Calculations on vacancy-ordered double perovskite Tl2ZrCl6 in Fm-3m with HSE06 hybrid DFT yield a theoretical lowest direct bandgap of 4.69 eV, a theoretical band gap in the presence of spin-orbit coupling of 4.50 eV and a theoretical minimum vertical band gap in the presence of SOC of 4.66 eV.